In5GaP4As2 [P3m1] by PBEsol+D3 → computed gap between filled and empty levels 0.115 eV
In3Te8Y3Zr [R-3m], La_{Y}, 1 in 6 by SG4 → computed gap between filled and empty levels 0.000 eV
Cl6KNaOs [P312], Zn_{Na}, 1 in 6 by BEEF-vdW → computed gap between filled and empty levels 0.000 eV
AlGaSb2 [C222], V_{Sb}^{0} (site 1 of 2), 24-atom cell by r2SCAN+D3(BJ) → computed gap between filled and empty levels 0.000 eV
MgPb2S2Se [I4/mmm], Pb_{i}^{0}, 30-atom cell by HSE06 → computed gap between filled and empty levels 0.729 eV
Br3CsPb [R-3c], Ga_{Pb}, 1 in 6 by HSE06 → computed gap between filled and empty levels 0.000 eV
B4Mg [Pnma], Ru_{Mg}, 1 in 8 by HSE06 (remark: doubtful: the moment doesn't fit the electron count, so bands are partly filled on this k-mesh) → computed gap between filled and empty levels 0.000 eV, net spin moment of the cell 1.5 μB, largest spin moment on one atom 0.844 μB
Ca2NiTe4O10Cl2 [P-1], Sb substituting for Te (4-fold site), 1 in 8 by DD-RSH-CAM → computed gap between filled and empty levels 2.436 eV, net spin moment of the cell 3 μB, largest spin moment on one atom 1.838 μB
BiF6Na [R-3] by DSH → computed gap between filled and empty levels 9.298 eV
In4P3Sb [P1], Sn_{Sb}, 1 in 4 by r2SCAN+D3(BJ) (remark: doubtful: the moment doesn't fit the electron count, so bands are partly filled on this k-mesh) → computed gap between filled and empty levels 0.000 eV
Pb6SSe3Te2 [C2/m] by r2SCAN+SOC → computed gap between filled and empty levels 0.144 eV
Ga8SSe4Te3 [P1], Br_{Te} (site 1 of 3), 1 in 6 by LDA → computed gap between filled and empty levels 0.000 eV